First-principles data

With transition-state theory on HSE06-D3(BJ)//r²SCAN+rVV10 with a ωB97M-V cluster correction, we obtain for the etch step (*Si)(*SiF)2SiF + HF(g) → (*SiF)2SiF2 + *SiH (HF breaking the Si-Si back bond) on F-terminated Si(110) (one F per surface Si atom) (1.25 nm² cell) (remark: r2SCAN+rVV10 missed its lab check on barriers) a log10 of the rate of crossing the barrier in s⁻¹ (from the gas at 1 Torr, per free site, 25 °C) of -22.3, a log10 of the rate of crossing the barrier in s⁻¹ (from the gas at 1 Torr, per free site, 250 °C) of -11.4, a log10 of the rate of crossing the barrier in s⁻¹ (from the gas at 1 Torr, per free site, 600 °C) of -5.5 and a log10 of the rate constant of crossing the barrier in s⁻¹ (from the adsorbed state, 25 °C) of -15.6.
Calculations on the etch step (*O)2SiF2 + CH2F2(g) → (*O)SiF3 + *OCH2F (CH2F2 breaking the Si-O back bond; once the site has reacted with 1 HF) on OH-terminated SiO2(101) (α-cristobalite, single silanols, 4.9 OH nm⁻²) (1.63 nm² cell) with transition-state theory on HSE06-D3(BJ)//r²SCAN+rVV10 (remark: r2SCAN+rVV10 missed its lab check on barriers) yield a log10 of the rate of crossing the barrier in s⁻¹ (from the gas at 1 Torr, per free site, 25 °C) of -36.8, a log10 of the rate of crossing the barrier in s⁻¹ (from the gas at 1 Torr, per free site, 250 °C) of -20.5, a log10 of the rate of crossing the barrier in s⁻¹ (from the gas at 1 Torr, per free site, 600 °C) of -11.5, a log10 of the rate constant of crossing the barrier in s⁻¹ (from the adsorbed state, 25 °C) of -30.7, a log10 of the rate constant of crossing the barrier in s⁻¹ (from the adsorbed state, 250 °C) of -12.7 and a log10 of the rate constant of crossing the barrier in s⁻¹ (from the adsorbed state, 600 °C) of -3.0.
Calculations on the reaction Si2H6(g) → SiH3* + SiH3* (dissociative adsorption) at two neighbouring rebonded atoms at a step's foot (bare Ge and bare Ge) on stepped silicon (001)-(2×1) surface, rebonded SB edge structure, all other surface sites capped by H (4.73 nm² cell) with transition-state theory on r²SCAN+rVV10 (remark: this method missed its lab check on barriers) yield a log10 of the rate of crossing the barrier in s⁻¹ (from the gas at 1 Torr, per free site, 400 °C) of 2.4, a log10 of the rate of crossing the barrier in s⁻¹ (from the gas at 1 Torr, per free site, 600 °C) of 2.3, a log10 of the rate of crossing the barrier in s⁻¹ (from the gas at 1 Torr, per free site, 800 °C) of 2.3, a log10 of the rate of crossing the barrier in s⁻¹ (from the gas at 1 Torr, per free site, 1000 °C) of 2.3, a log10 of the rate constant of crossing the barrier in s⁻¹ (from the adsorbed state, 400 °C) of 9.7 and a log10 of the rate constant of crossing the barrier in s⁻¹ (from the adsorbed state, 600 °C) of 10.2.
Calculations on the etch step (*N)ZrF3 + H2O(g) → *NH + ZrF3(OH)(g) (H2O breaking the last Zr-N back bond; once the site has reacted with 2 HF; Zr in place of the reacting Si atom; the site also has a dative bond to *NH2) on β-Si3N4(0001) with 6.0 NH2 and 6.0 NH per nm² (1.50 nm² cell) with transition-state theory on rev-vdW-DF2//r²SCAN+rVV10 (remark: r2SCAN+rVV10 missed its lab check on barriers; the products lie above the transition state) yield a log10 of the rate of crossing the barrier in s⁻¹ (from the gas at 1 Torr, per free site, 25 °C) of 0.0, a log10 of the rate of crossing the barrier in s⁻¹ (from the gas at 1 Torr, per free site, 250 °C) of 0.5, a log10 of the rate of crossing the barrier in s⁻¹ (from the gas at 1 Torr, per free site, 600 °C) of 0.8, a log10 of the rate constant of crossing the barrier in s⁻¹ (from the adsorbed state, 25 °C) of 4.3, a log10 of the rate constant of crossing the barrier in s⁻¹ (from the adsorbed state, 250 °C) of 7.8 and a log10 of the rate constant of crossing the barrier in s⁻¹ (from the adsorbed state, 600 °C) of 9.6.
With transition-state theory on ωB97M-V//r²SCAN+rVV10, we obtain for the reaction PH3(g) → PH2* + H* (dissociative adsorption; PH2 goes to the Si atom and H to the C atom) at an atom of a step's edge and a top atom bonded to it (bare C and bare Si) on 4H-SiC(0001) with bilayer-height steps and H termination away from the reaction site (2.62 nm² cell) (remark: r2SCAN+rVV10 missed its lab check on barriers) a log10 of the rate of crossing the barrier in s⁻¹ (from the gas at 1 Torr, per free site, 1100 °C) of 3.2, a log10 of the rate of crossing the barrier in s⁻¹ (from the gas at 1 Torr, per free site, 1350 °C) of 3.3, a log10 of the rate of crossing the barrier in s⁻¹ (from the gas at 1 Torr, per free site, 1600 °C) of 3.3, a log10 of the rate constant of crossing the barrier in s⁻¹ (from the adsorbed state, 1100 °C) of 9.5, a log10 of the rate constant of crossing the barrier in s⁻¹ (from the adsorbed state, 1350 °C) of 10.0 and a log10 of the rate constant of crossing the barrier in s⁻¹ (from the adsorbed state, 1600 °C) of 10.4.
With transition-state theory on RPBE//r²SCAN+rVV10, we obtain for the reaction AsH3(g) + Cl* → AsH2* + HCl(g) (exchange with a surface group; the two bonds swap partners) at a surface Ge atom on Cl-covered Ge(111) (1.25 nm² cell) (remark: not checked against measurements) a log10 of the rate of crossing the barrier in s⁻¹ (from the gas at 1 Torr, per free site, 300 °C) of -20.1, a log10 of the rate of crossing the barrier in s⁻¹ (from the gas at 1 Torr, per free site, 400 °C) of -16.8 and a log10 of the rate of crossing the barrier in s⁻¹ (from the gas at 1 Torr, per free site, 500 °C) of -14.4.